Simulation summary

Calculations on the bond scission step CF3C(O)CHC(CF3)O* → CF3C(O)CC(CF3)O* + H* on Ir(111) (hfac: hexafluoroacetylacetonate) with r²SCAN+rVV10//rev-vdW-DF2 (remark: not checked against measurements) yield a ΔEr (each adsorbed species calculated separately) of -0.07 eV. Calculations on PdO2 (palladium(IV) oxide) [P4_2/mnm, #136] with RPBE//rev-vdW-DF2 (remark: not checked against measurements; counts from a falsely ferromagnetic state of an element; has imaginary modes; open d shells are described poorly without a U) yield a Gf at 200 °C vs. solid Pd and O2 gas at 1 bar (harmonic) of 0.172 eV per atom, a Gf at 300 °C vs. solid Pd and O2 gas at 1 bar (harmonic) of 0.227 eV per atom and a Gf at 400 °C vs. solid Pd and O2 gas at 1 bar (harmonic) of 0.281 eV per atom.